DFT results

DFT (LDA) run on GaScO3 (P3m1), sheet, 1 layer (remark: doubtful) finished: ionization energy = 6.29 eV
DFT (LDA) run on InGaNAs (R3m) finished: volume = 18.3 Å³/atom